1. lanthanum yttrium oxide in P3m1, no. 156, (0001) biaxial strain, ε = -0.75%: GGA-PBEsol min. optical phonon freq. at Γ (imag. as negative) 119.5 cm-1, κ_l,avg (300 K) 4.961 W/(m·K), 300 K lattice thermal conductivity (LTC) transverse to the c axis 4.929 W/(m·K), c-axis component of the lattice thermal conductivity tensor at 300 K 5.024 W/(m·K), directionally averaged lattice thermal conductivity at 300 K without isotope scattering 4.962 W/(m·K)
2. Mg₂Cd₂S₃Se in R3m, no. 160: HSE min. optical phonon freq. at Γ (imag. as negative) 33.47 cm-1